We ran r2SCAN+rVV10 on C12H12Ag2CoN8 (P-421c) and found that its rms displacement at 298 K (Ag, c) is 0.134 Å, its rms displacement at 298 K (Ag, perpendicular to c) is 0.146 Å, its rms displacement at 298 K (Co, c) is 0.130 Å, its rms displacement at 298 K (Co, perpendicular to c) is 0.111 Å, its rms displacement at 298 K (C, c) is 0.148 Å and its rms displacement at 298 K (C, perpendicular to c) is 0.145 Å.
We ran r2SCAN+U on MnTaO4 (P-1, no. 2) and found that its rms displacement at 298 K (O, a) is 0.076 Å, its rms displacement at 298 K (O, b) is 0.071 Å and its rms displacement at 298 K (O, c) is 0.077 Å.
We ran r2SCAN+U on FeVAsO6 (P42nm) and found that its rms displacement at 298 K (Fe, c) is 0.057 Å, its rms displacement at 298 K (Fe, perpendicular to c) is 0.063 Å, its rms displacement at 298 K (V, c) is 0.051 Å, its rms displacement at 298 K (V, perpendicular to c) is 0.061 Å, its rms displacement at 298 K (As, c) is 0.049 Å and its rms displacement at 298 K (As, perpendicular to c) is 0.052 Å.
When LiSrAlF6 (P-31c) is calculated with r2SCAN, the rms displacement at 298 K (F, c) is 0.133 Å and the rms displacement at 298 K (F, perpendicular to c) is 0.125 Å.